First-principles data

HSE gives Rb4Y3InO8 [No. 166] a theoretical SOC-corrected band gap of 4.30 eV.